First-principles data

With HISS, we obtain for a Si dangling bond (backed by three C) with added S near the interface of SiO2 on the polar faces of 4H-SiC (0.8 Å into the 4H-SiC from interface 1, the Si face, (0001), of 4H-SiC against SiO2) (remark: one site in one model; a lower structure may be missing; the passivant also bonds to other atoms; its rebonding leaves an atom further out short of a bond; the same calculation in HSE06 missed its lab check) a 0/-1 CTL referenced to the 4H-SiC VBM of 1.81 eV.